DFT results

TaSi3C2Ge2 (P-4m2)
functional: DFT (r2SCAN)
E_f: 0.16 eV/atom

PdGeS2Se (C2/m)
functional: r²SCAN+rVV10
E_f: -0.44 eV/atom

Sc4GaSeS2 (P2/m)
functional: DFT (PBEsol)
E_f: -1.57 eV/atom

C30H12S4 (P-1)
functional: r²SCAN+D3(BJ)
E_f: 0.03 eV/atom

MnRu (Imma)
functional: PET-OMat-S (machine-learned potential)
E_f: 0.10 eV/atom

Ga3B5N5As3 (P3m1)
functional: OFR2
remark: doubtful: it includes the strain energy of another functional's geometry
E_f: 0.14 eV/atom

Nb2Ga3 (Cmcm)
functional: SevenNet-0 (machine-learned potential)
E_f: -0.18 eV/atom

Sc5Pt4Si (P4/mmm)
functional: DFT (PBEsol)
E_f: -1.07 eV/atom

Sn2SO5 (P-421c)
functional: LAK
remark: doubtful: it includes the strain energy of another functional's geometry
E_f: -1.58 eV/atom

LaYCu2O4 (P-3m1)
functional: DFT (r2SCAN)
E_f: -2.56 eV/atom

Ag3AuIn5Sn3 (Cm)
functional: hybrid DFT (HSE06)
E_f: -0.05 eV/atom

NbAl5 (R32)
functional: MACE-MPA-0 (machine-learned potential)
E_f: -0.26 eV/atom

V3PtB4 (Pmmm)
functional: DFT (PBEsol)
E_f: -0.72 eV/atom

ScBN2 (P21/m)
functional: rev-vdW-DF2
E_f: -0.59 eV/atom

CaLiGe (P63/mmc)
functional: DFT (r2SCAN)
E_f: -0.51 eV/atom

CuHg2GaSe3S (Cm), Cm-ordered, unlike-pair fraction 50%
functional: DFT (PBEsol)
E_f: -0.35 eV/atom